Calculated properties

| Crystal | Space group | Case | Theory | Remark | ⁶⁹Ga isotropic hyperfine coupling [MHz] | Dipolar hyperfine coupling T(⁶⁹Ga) (A∥ = A_iso + 2T) [MHz] |
|---|---|---|---|---|---|---|
| wurtzite GaN | - | antisite N on the Ga sublattice (N_Ga), charge -1, spin 1/2, about Cs symmetry, nucleus: Ga with 4 N at 1.85 to 1.97 Å, 3.65 Å from the atom with the most spin, mean of 2 alike | DD-PBE0 on HSE06 geometries | the isotropic part lacks core polarization | -9.57 | -0.41 |
| monoclinic Ga2O3 | - | substitutional Co impurity at the Ga site (Co_Ga), charge -1, spin 3/2, on the Ga site with 6 O at a mean 2.00 Å, about Cs symmetry, nucleus: Ga with 4 O at 1.84 Å, 3.44 Å from the atom with the most spin, mean of 2 alike | HSE | the isotropic part lacks core polarization | 2.52 | 0.36 |
| zinc blende GaAs | F-43m, no. 216 | Ga monovacancy (V_Ga), charge -2, spin 1/2, about C3v symmetry, nucleus: Ga with 4 As at 2.45 to 2.48 Å, 2.45 Å from the atom with the most spin, mean of 3 alike | DD-PBE0 on HSE06 geometries | sensitive to the k-mesh; the isotropic part lacks core polarization | -25.5 | 4.11 |
| InGaZnO4 | P2/m, no. 10 | Zn-Zn pair (Zn_Ga–Zn_Ga), Ga and Zn ordered in rows, charge 0, spin 1, about C2h symmetry, nucleus: Ga with 5 O at 1.86 to 2.20 Å, 3.8 Å from the atom with the most spin, mean of 4 alike | r2SCAN on HSE06 geometries | the isotropic part lacks core polarization; in a test radical the isotropic part was over 25% off the all-electron value | -4.19 | 0.13 |
| α-quartz SiO2 | P3221 | Ga on Si's site, charge 0, spin 1/2, about C1 symmetry, nucleus: Ga with 4 O at 1.76 to 2.00 Å, part of the defect, 2.0 Å from the atom with the most spin | PBEsol on HSE06 geometries | HSE06, which gave the structure, may spread the hole too far; the isotropic part lacks core polarization | -54.8 | -1.70 |
| wurtzite ZnO | P63mc | Ga on Zn's site next to a vacancy of Zn, charge +1, spin 1, about Cs symmetry, nucleus: Ga with 4 O at 1.81 to 1.90 Å, part of the defect, 4.77 Å from the atom with the most spin | r2SCAN on HSE06 geometries | the isotropic part lacks core polarization; in a test radical the isotropic part was over 25% off the all-electron value | -2.92 | 0.15 |